According to r2SCAN+rVV10, the reaction Sr-O + HCl → Sr-Cl + H-O of one molecule with one Sr-O bond in vitreous SrTiO3 (at one 2.44 Å bond picked for a low product, with the attacked Sr bonded to 7 O, and the leaving O to 1 Ti and 3 Sr at angles of 100°, 105° and 111° to the bond, in the product) (remark: a learned potential made the glass; other bonds change too; the molecule splits at another bond first; the attacked bond doesn't fully break) has a net Bader charge of the strontium atom under attack of 1.62 e, a Bader charge on the leaving O atom of -1.34 e, an AIM charge on the chlorine atom from the reactant molecule of -0.81 e and a transferred-H Bader charge of 0.61 e.